Crystal & Space group & Case & Method & Remark & Result \\
\hline
ScGaAl$_{2}$O$_{6}$ & R3 & neutral aluminum monovacancy (V$_\text{Al}$) (site 1 of 2), 40-atom cell, from the pure elements & LDA & doubtful: it includes the strain energy of another functional's geometry & defect formation enthalpy ΔH$_{f}$ 12.94 eV \\
Zn4SeS3 & P-43m & - & HSE & - & computed E$_{g}$ 3.11 eV \\